DFT results

GGA-PBE predicts that the (010) surface plane of monoclinic Ba2LaNbO6 (C2/m, monoclinic) (film thickness 9.2 Å) has a calculated smallest direct gap of 2.103 eV.

PBE0@PBE predicts that Al4N3F3 (C2) has a calculated smallest direct gap of 5.372 eV.

GGA-PBE gives the (101) surface plane of TlSe-type thallium indium ditelluride (film thickness 5.4 Å) a calculated smallest direct gap of 0.958 eV.

HSE06@PBE gives the (001) surface plane of monoclinic SnGe2O6 (C2/c, monoclinic) (film thickness 5.3 Å) a calculated smallest direct gap of 3.085 eV.

GGA-PBEsol predicts that the (11-20) surface plane of trigonal Hg3S2Te (P3m1, trigonal) (film thickness 6.6 Å) has a calculated smallest direct gap of 0.847 eV.

HSE06@PBE predicts that the (0001) surface of β-Si3N4 (P63/m) (5.8 Å film) has a calculated smallest direct gap of 3.717 eV. Experimentally, bulk Si3N4 (c (cubic), Fd-3m) has a band gap of 4.8 eV.

HSE06@PBE gives the (11-20) surface of GeSi5 (P3m1) (3.9 Å film, hydrogen-capped) a calculated smallest direct gap of 2.844 eV.

HSE06@PBE gives zinc-blende GaAs (F-43m) a calculated smallest direct gap of 0.769 eV. Experimentally, it has a band gap of 1.42 eV (298 K, direct).

HSE06@PBE gives the (100) surface plane of tetragonal Rb2SiBrI5 (I4mm, tetragonal) (film thickness 15.8 Å) a calculated smallest direct gap of 1.202 eV.

GGA-PBE gives trigonal Al2AsSb (P3m1, trigonal) a calculated smallest direct gap of 0.260 eV.

PBE+D3 gives a two-dimensional (2D) nanosheet of monoclinic Ge2AsP (Cm, monoclinic) (2-layer stack) a calculated smallest direct gap of 1.062 eV.

PBE+D3(BJ) predicts that a two-dimensional (2D) nanosheet of monoclinic TeSeO6 (C2, monoclinic) (1L nanosheet) has a calculated smallest direct gap of 2.558 eV.